First-principles data

## Sr6SnO8 (space group Fm-3m)
SevenNet-0 (machine-learned potential) results
lowest optical phonon at the zone centre (negative if imaginary): 76.12 cm⁻¹

## Ni3CoSn3 (space group Cm)
MACE-MPA-0 (machine-learned potential) results
lowest optical phonon at the zone centre (negative if imaginary): 67.97 cm⁻¹

## VWMoSe6 (space group P3m1, trigonal)
rVV10 results
lowest optical phonon at the zone centre (negative if imaginary): 18.96 cm⁻¹

## Au2Ga2C3 (space group R3m)
PET-MAD-S 1.6 (machine-learned potential) results
lowest optical phonon at the zone centre (negative if imaginary): -53.92 cm⁻¹

## MgMnRu4Ga2 (space group P4/mmm, tetragonal)
PET-OMat-S (machine-learned potential) results
lowest optical phonon at the zone centre (negative if imaginary): 70.35 cm⁻¹

## CoIn8 (space group P-62m, hexagonal)
PET-OMat-S (machine-learned potential) results
lowest optical phonon at the zone centre (negative if imaginary): 41.37 cm⁻¹

## Fe2PtPdNi2 (space group P4/mmm, tetragonal)
DFT-PBEsol results
lowest optical phonon at the zone centre (negative if imaginary): 77.81 cm⁻¹

## FeNi4Zn3 (space group P4/mmm)
DFT-PBEsol results
lowest optical phonon at the zone centre (negative if imaginary): 88.94 cm⁻¹

## MnFe5Al4 (space group P4/mmm, tetragonal)
PET-OMat-S (machine-learned potential) results
lowest optical phonon at the zone centre (negative if imaginary): 103.0 cm⁻¹

## BaSm2Se3 (space group P-3m1, trigonal)
PET-OMat-S (machine-learned potential) results
lowest optical phonon at the zone centre (negative if imaginary): 71.78 cm⁻¹

## CrTl (space group Fd-3m, cubic)
SevenNet-0 (machine-learned potential) results
lowest optical phonon at the zone centre (negative if imaginary): 60.31 cm⁻¹

## YWN3 (space group C2/m, monoclinic)
MACE-MPA-0 (machine-learned potential) results
remark: doubtful: it relaxed to a cell whose proportions differ from the given one's by over 8%
lowest optical phonon at the zone centre (negative if imaginary): 53.80 cm⁻¹